First-principles data

- adsorbed SiCl4 on the hydroxylated (001) surface of monoclinic HfO2, with 7.6 bridging OH groups per nm², coverage 0.95 per nm², intact: r2SCAN+rVV10 d_min(Cl_ads-Hf_surf) 2.73 Å, d_min(Si_ads-O_surf) 1.64 Å, O-H(surf)···Cl hydrogen bond length (shortest, H···Cl) 2.24 Å, largest adsorption-induced change in Si-Cl bond length 0.326 Å